Si(110), with one H on each top Si atom versus amorphous HfO2 with 6.7 OH per nm², initial uptake of MoO2Cl2 after the inhibitor (dimethylamino)trimethylsilane (100 Pa; a full layer wherever it stays), precursor at 10 Pa by transition-state theory on optB88-vdW//r2SCAN+rVV10 (no better than guessing on published processes) (remark: r2SCAN+rVV10 missed its lab check on sticking probabilities; first steps on ideal surfaces, not a film's selectivity; one patch of a glass that a learned potential made; the limits are for a further step that takes 1 s or no time; this approach missed its lab check on selectivity) -> lower limit of log10 of the uptake rate on H-terminated Si(110) over that on HfO2 (250 °C) -8.3, upper limit of log10 of the uptake rate on H-terminated Si(110) over that on HfO2 (250 °C) -6.7
clean tantalum (110) surface, ordered monolayer of the thiol C8H18S (R-SH → RS* + ½ H2, R = octyl), 5.21 molecules per nm², 2 per cell by BEEF-vdW on rev-vdW-DF2 geometries (remark: this kind of calculation missed its lab check; such changes were mostly too negative) -> work function shift relative to the uncoated surface -2.52 eV
wurtzite GaN with Ca on 25% of the cation sites and Hf on 25% of the cation sites, stress-free, one quasi-random Ga24Ca12Hf12N48 cell, lowest unconstrained path found for polarization reversal in 48 formula units by HSE06 on r2SCAN+rVV10 geometries -> theoretical band gap Eg (at the transition state) 2.4 eV
clean ruthenium (0001) surface, ordered monolayer of the carboxylic acid C9H18O2 (R-COOH → RCOO* + ½ H2, R = octyl), 5.29 molecules per nm², 1 per cell by r2SCAN+rVV10 on rev-vdW-DF2 geometries (remark: this kind of calculation missed its lab check; such changes were mostly too negative) -> work function shift relative to the uncoated surface -1.84 eV
the reactant complex of the gas-phase protolysis RhCl(CO)2 + HCOOH → Rh(HCOO)(CO)2 + HCl, singlet by PBE0-D3(BJ)//ωB97X-D3(BJ) (remark: not checked against measurements) -> 298 K enthalpy referenced to the isolated reactants -132.8 kJ mol⁻¹
gaseous Ru(Me-amd)2(CO)⁺, doublet, cation of: carbonylbis(N,N'-dimethylacetamidinato)ruthenium by ωB97X-D3(BJ) -> zero-point energy 7.435 eV
strontium triarsenide in C2/m, monoclinic, r2SCAN structure, axes c < b < a by r2SCAN + SOC + Boltzmann transport with a constant mean free path (remark: the same calculation in r2SCAN missed its lab check; without dispersion, so weakly bound layers or chains may lie too far apart; its Fermi surface is small, so slight doping could change this greatly; the mean Hall coefficient's sign depends on the scattering that is assumed; so anisotropic that a polycrystal's value can lie far from the mean) -> ordinary RH at 295 K (low-field limit, directional average, negative if electron-like) -11.1 ×10⁻¹⁰ m³/C
low-density non-crystalline InGaZnO4 (mass density 4.75 g/cm³), O atom (bonded to 3 In and 1 Zn at 2.09 to 2.23 Å), defect-free, quenched sample 5 by r2SCAN (remark: such values missed their lab check; a learned potential made the glass; the sign means little, as η is near 1) -> ¹⁷O NMR quadrupolar coupling parameter C_Q -1.91 MHz, quadrupolar asymmetry 0.99